First-principles data

At the PBEsol+SOC level, U₄ReOsAl₆ (P-3m1, #164) (uniaxially strained by +4.5% along [0001]) shows a net magnetic moment μ of 0.55 μB per atom.

According to WC, Rb₂MgMnF₆ (Fm-3m, #225) (in the ferromagnetic phase) has a net magnetic moment μ of 0.50 μB per atom.

According to HSE06, Sr₂NiO₃I (P4/nmm, #129) has a net magnetic moment μ of 0.14 μB per atom.

According to LDA+U, Pb₂FeTaO₆ (P4/mmm, #123) (-3.6% (110) biaxial strain, out-of-plane dimension fixed) (remark: not the ground state) has a net magnetic moment μ of 0.50 μB per atom.